Simulation summary

According to hybrid DFT (HSE06), a nitrogen interstitial (N_i) in indium gallium zinc oxide (#10) (Ga and Zn ordered in rows, charge +2, spin 1/2, about Cs symmetry, nucleus: In with 6 O at 2.09 to 2.43 Å and 1 N at 2.20 Å, 2.2 Å from the atom with the most spin) (remark: the isotropic part lacks core polarization) has a smallest-magnitude principal component of the indium-115 hyperfine interaction of -54.6 MHz, a principal ¹¹⁵In hyperfine coupling constant of intermediate magnitude of -55.4 MHz and a principal ¹¹⁵In hyperfine coupling constant of largest magnitude of -65.6 MHz.
According to r2SCAN+rVV10, the band of the skeletal bend at N bonded to two C and Hf (mixed with the skeletal bend at Hf bonded to three N and O; 3 modes per cell) at the reacting site after the step Hf(NEtMe)4 → Hf(NEtMe)3* + NEtMe* on bare α-quartz SiO2(0001), closed by siloxane bridges (1.4 nm² supercell) (remark: such values missed their lab check in r2SCAN+rVV10; the product may have lower forms) has an intensity-weighted ⟨ν̃_harm⟩ of 408 cm^-1 and a harmonic frequency with H replaced by D of 361 cm^-1.